DFT results

* Ga3AlPSb3 (space group Pmm2), neutral P vacancy, 32-atom cell: HSE06 calculated gap between filled and empty levels 0.000 eV
* Cu2InAlTe4 (space group I-42m): WC (remark: doubtful: the gap is so narrow that the bands may be inverted) hole mass (harmonic mean over directions) 0.135 m_e
* V$_{5}$O$_{12}$ (space group P1, no. 1), neutral Li at an interstitial site, supercell of 34 atoms: SCAN+rVV10 net spin moment of the cell 2.999 μB, largest spin moment on one atom 0.962 μB
* Sc4Pd2Ag, (0001) film, about 15 Å thick (on the ordered crystal's own axes): HSE06 density of states within about 0.2 eV of the Fermi level 0.680 states/eV per atom
* RhPt5Pd4 (space group P4/mmm), (110) surface, 5.8 Å film: PET-MAD-S 1.6 (machine-learned potential) surface energy 1.97 J/m2
* TaNbC$_{2}$ (space group R3m, no. 160), neutral C vacancy (site 2 of 2), supercell of 28 atoms: HSE06 density of states within about 0.4 eV of the Fermi level 0.193 states/eV per atom
* PtPd$_{3}$Te$_{4}$Se$_{4}$ (space group Cm, no. 8): rev-vdW-DF2 density of states within about 0.4 eV of the Fermi level 0.444 states/eV per atom, energy of mixing from PtPd3Te8 and PtPd3Se8 in the C2/m structure 2.747 meV/atom
* (11$\bar{2}$0)-oriented LaAu$_{2}$ZnGa$_{2}$ surface (space group P$\bar{3}$m1, no. 164), 4.4 Å thin film: HSEsol work function 4.26 eV
* Ta$_{4}$Mo$_{3}$Ir (space group Pmmm, no. 47), neutral Ta vacancy (next to 8 Mo), supercell of 32 atoms: r2SCAN mean outward shift of the defect site's first shell of neighbours -0.027 Å, largest shift of a host atom 0.052 Å
* Cu$_{2}$SiS$_{3}$ (space group Cmc2$_{1}$, no. 36): LDA (remark: doubtful: it includes the strain energy of another functional's geometry) formation energy -0.54 eV/atom
* HfZr2Zn3 (space group P4/mmm), (110) surface, 9.3 Å film: r2SCAN mean distance to the nearest neighbour 2.846 Å, distance between the film's outermost nuclei 7.076 Å, shortest distance between two atoms 2.809 Å
* Ti2TaGe6 (space group C222), Si substituting for Ge (next to 5 Ge, 1 Ta and 4 Ti), 1 in 24: r2SCAN lattice constant a 4.921 Å, lattice constant b 8.508 Å, lattice constant c 6.771 Å, mean distance from the doped site to its 10 nearest neighbours 2.744 Å, change in volume per atom -0.434 %